MgHf2Zr3N6 [C2/m]
functional: r2SCAN
bare plasma frequency ωpl: 5.54 eV
r.m.s. Fermi speed: 7.44 ×10⁵ m/s
ρλ: 12.6 ×10⁻¹⁶ Ω m²
ωp,min: 4.68 eV
highest plasma frequency ωp in any direction: 6.02 eV
ρλ along the most favorable axis: 11.0 ×10⁻¹⁶ Ω m²

BiNiTe [Pmn21]
functional: r2SCAN
bare plasma frequency ωpl: 4.26 eV
r.m.s. Fermi speed: 5.14 ×10⁵ m/s
ρλ: 14.9 ×10⁻¹⁶ Ω m²
ωp,min: 3.97 eV
highest plasma frequency ωp in any direction: 4.52 eV
ρλ along the most favorable axis: 13.2 ×10⁻¹⁶ Ω m²

Zr2Cu3AuAl2 [P3m1]
functional: r2SCAN
bare plasma frequency ωpl: 3.39 eV
r.m.s. Fermi speed: 4.34 ×10⁵ m/s
ρλ: 19.9 ×10⁻¹⁶ Ω m²
ωp,min: 3.04 eV
highest plasma frequency ωp in any direction: 3.55 eV
ρλ along the most favorable axis: 18.9 ×10⁻¹⁶ Ω m²

MgV2Ni9 [P4/mmm]
functional: r2SCAN
bare plasma frequency ωpl: 1.99 eV
r.m.s. Fermi speed: 2.70 ×10⁵ m/s
ρλ: 41.6 ×10⁻¹⁶ Ω m²
ωp,min: 1.74 eV
highest plasma frequency ωp in any direction: 2.11 eV
ρλ along the most favorable axis: 37.5 ×10⁻¹⁶ Ω m²

Ba3Pt2Sn7 [Cmmm]
functional: r2SCAN
bare plasma frequency ωpl: 3.69 eV
r.m.s. Fermi speed: 5.22 ×10⁵ m/s
ρλ: 20.2 ×10⁻¹⁶ Ω m²
ωp,min: 2.60 eV
highest plasma frequency ωp in any direction: 4.17 eV
ρλ along the most favorable axis: 16.2 ×10⁻¹⁶ Ω m²

VW2MnB4 [Pmm2]
functional: r2SCAN
bare plasma frequency ωpl: 4.25 eV
r.m.s. Fermi speed: 4.49 ×10⁵ m/s
ρλ: 13.3 ×10⁻¹⁶ Ω m²
ωp,min: 3.80 eV
highest plasma frequency ωp in any direction: 4.60 eV
ρλ along the most favorable axis: 10.9 ×10⁻¹⁶ Ω m²

Y2Rh4Ge3Sb [P-4m2]
functional: r2SCAN
bare plasma frequency ωpl: 3.97 eV
r.m.s. Fermi speed: 5.19 ×10⁵ m/s
ρλ: 16.8 ×10⁻¹⁶ Ω m²
ωp,min: 2.73 eV
highest plasma frequency ωp in any direction: 4.46 eV
ρλ along the most favorable axis: 13.4 ×10⁻¹⁶ Ω m²

SrZn3 [Pmmn]
functional: r2SCAN
bare plasma frequency ωpl: 5.37 eV
r.m.s. Fermi speed: 7.98 ×10⁵ m/s
ρλ: 14.7 ×10⁻¹⁶ Ω m²
ωp,min: 2.63 eV
highest plasma frequency ωp in any direction: 6.44 eV
ρλ along the most favorable axis: 11.0 ×10⁻¹⁶ Ω m²

HfTa3B4 [Pmm2]
functional: r2SCAN
bare plasma frequency ωpl: 3.88 eV
r.m.s. Fermi speed: 5.70 ×10⁵ m/s
ρλ: 19.9 ×10⁻¹⁶ Ω m²
ωp,min: 3.13 eV
highest plasma frequency ωp in any direction: 4.73 eV
ρλ along the most favorable axis: 14.2 ×10⁻¹⁶ Ω m²

ZrInBi2 [P4/mmm]
functional: r2SCAN+rVV10
bare plasma frequency ωpl: 6.19 eV
r.m.s. Fermi speed: 9.57 ×10⁵ m/s
ρλ: 12.9 ×10⁻¹⁶ Ω m²
ωp,min: 5.36 eV
highest plasma frequency ωp in any direction: 7.59 eV
ρλ along the most favorable axis: 8.62 ×10⁻¹⁶ Ω m²

Y3ScAu2 [Pmc2_1]
functional: r2SCAN
bare plasma frequency ωpl: 2.17 eV
r.m.s. Fermi speed: 2.34 ×10⁵ m/s
ρλ: 27.0 ×10⁻¹⁶ Ω m²
ωp,min: 1.93 eV
highest plasma frequency ωp in any direction: 2.36 eV
ρλ along the most favorable axis: 24.9 ×10⁻¹⁶ Ω m²

YNi2GeP [I4mm]
functional: r2SCAN
bare plasma frequency ωpl: 4.78 eV
r.m.s. Fermi speed: 5.56 ×10⁵ m/s
ρλ: 12.3 ×10⁻¹⁶ Ω m²
ωp,min: 4.18 eV
highest plasma frequency ωp in any direction: 5.79 eV
ρλ along the most favorable axis: 9.12 ×10⁻¹⁶ Ω m²

CaEu2Al2Ge4 [C2/m]
functional: r2SCAN
bare plasma frequency ωpl: 0.94 eV
r.m.s. Fermi speed: 2.40 ×10⁵ m/s
ρλ: 155 ×10⁻¹⁶ Ω m²
ωp,min: 0.68 eV
highest plasma frequency ωp in any direction: 1.23 eV
ρλ along the most favorable axis: 100 ×10⁻¹⁶ Ω m²

Tm4Mn4Sn7 [I4/mmm]
functional: r2SCAN
bare plasma frequency ωpl: 1.43 eV
r.m.s. Fermi speed: 2.45 ×10⁵ m/s
ρλ: 65.4 ×10⁻¹⁶ Ω m²
ωp,min: 1.29 eV
highest plasma frequency ωp in any direction: 1.66 eV
ρλ along the most favorable axis: 54.0 ×10⁻¹⁶ Ω m²

1T-MnSe2
functional: r2SCAN+rVV10
bare plasma frequency ωpl: 2.79 eV
r.m.s. Fermi speed: 4.73 ×10⁵ m/s
ρλ: 31.3 ×10⁻¹⁶ Ω m²
ωp,min: 2.75 eV
highest plasma frequency ωp in any direction: 2.88 eV
ρλ along the most favorable axis: 28.6 ×10⁻¹⁶ Ω m²

CaMg3In2 [C2/m]
functional: r2SCAN
bare plasma frequency ωpl: 3.87 eV
r.m.s. Fermi speed: 6.35 ×10⁵ m/s
ρλ: 22.2 ×10⁻¹⁶ Ω m²
ωp,min: 2.90 eV
highest plasma frequency ωp in any direction: 4.39 eV
ρλ along the most favorable axis: 18.7 ×10⁻¹⁶ Ω m²

HfTe [P4/nmm]
functional: r2SCAN+rVV10
bare plasma frequency ωpl: 2.61 eV
r.m.s. Fermi speed: 3.53 ×10⁵ m/s
ρλ: 27.2 ×10⁻¹⁶ Ω m²
ωp,min: 2.15 eV
highest plasma frequency ωp in any direction: 2.81 eV
ρλ along the most favorable axis: 23.1 ×10⁻¹⁶ Ω m²

MgAu2In [Pm]
functional: r2SCAN
bare plasma frequency ωpl: 7.44 eV
r.m.s. Fermi speed: 11.7 ×10⁵ m/s
ρλ: 10.9 ×10⁻¹⁶ Ω m²
ωp,min: 6.76 eV
highest plasma frequency ωp in any direction: 8.39 eV
ρλ along the most favorable axis: 8.97 ×10⁻¹⁶ Ω m²

NbVFe [Imma]
functional: r2SCAN
bare plasma frequency ωpl: 3.76 eV
r.m.s. Fermi speed: 3.11 ×10⁵ m/s
ρλ: 12.0 ×10⁻¹⁶ Ω m²
ωp,min: 3.64 eV
highest plasma frequency ωp in any direction: 3.94 eV
ρλ along the most favorable axis: 10.7 ×10⁻¹⁶ Ω m²

Ba4Cu11Te8S2 [Pm]
functional: r2SCAN
bare plasma frequency ωpl: 1.22 eV
r.m.s. Fermi speed: 2.53 ×10⁵ m/s
ρλ: 90.4 ×10⁻¹⁶ Ω m²
ωp,min: 0.49 eV
highest plasma frequency ωp in any direction: 1.93 eV
ρλ along the most favorable axis: 37.6 ×10⁻¹⁶ Ω m²

Ca2InBi6 [C2/m]
functional: r2SCAN+rVV10
bare plasma frequency ωpl: 3.83 eV
r.m.s. Fermi speed: 6.39 ×10⁵ m/s
ρλ: 23.0 ×10⁻¹⁶ Ω m²
ωp,min: 2.64 eV
highest plasma frequency ωp in any direction: 4.32 eV
ρλ along the most favorable axis: 18.1 ×10⁻¹⁶ Ω m²

Zr2CuAl2 [C2/m]
functional: r2SCAN
bare plasma frequency ωpl: 3.04 eV
r.m.s. Fermi speed: 3.78 ×10⁵ m/s
ρλ: 20.7 ×10⁻¹⁶ Ω m²
ωp,min: 2.83 eV
highest plasma frequency ωp in any direction: 3.43 eV
ρλ along the most favorable axis: 16.1 ×10⁻¹⁶ Ω m²

Ca5PuS6 [C2/m]
functional: r2SCAN
bare plasma frequency ωpl: 1.41 eV
r.m.s. Fermi speed: 2.07 ×10⁵ m/s
ρλ: 68.2 ×10⁻¹⁶ Ω m²
ωp,min: 1.32 eV
highest plasma frequency ωp in any direction: 1.49 eV
ρλ along the most favorable axis: 53.2 ×10⁻¹⁶ Ω m²

Pd3Pt4Cu2 [C2/m]
functional: r2SCAN
bare plasma frequency ωpl: 3.86 eV
r.m.s. Fermi speed: 2.54 ×10⁵ m/s
ρλ: 10.7 ×10⁻¹⁶ Ω m²
ωp,min: 3.30 eV
highest plasma frequency ωp in any direction: 4.52 eV
ρλ along the most favorable axis: 8.35 ×10⁻¹⁶ Ω m²